DFT results

A neutral copper vacancy defect (next to 3 Al, 10 Cu and 1 Ru) in RuNiCu9Al in #156 (36-atom supercell, elemental reference states) was studied in r2SCAN+rVV10, where its defect formation energy equals 0.9 eV.
Within DFT (LDA), Y2Ni3Cu (10-10) in #194 (13.2-Å-thick slab) is found to have a work function of 3.2 eV.
Nb2Se in #129 was studied in HSE06+D3(BJ), where its density of states within about 0.4 eV of the Fermi level equals 0.399 states/eV per atom.
Within DFT (r2SCAN), Ge5Si (010) in #11 (slab thickness 6.0 Å, H-passivated) is found to have an ionization energy of 4.7 eV.